DFT results

| compound | symmetry | case | method | volume [Å³/atom] |
|---|---|---|---|---|
| TaVCo6 | Cmme | m/n superlattice, m = 2, n = 2 | DFT (PBEsol) | 11 |
| ordered Al0.25In0.25Ga0.5Sb | Pc | m/n superlattice, m = 2, n = 2 | PET-OMat-S (machine-learned potential) | 32 |
| RhPt | P4/mmm | m/n superlattice, m = 3, n = 3 | DFT (PBE) | 15 |
| FeCoPdNi | Pmmm | - | DFT (PBEsol) | 12 |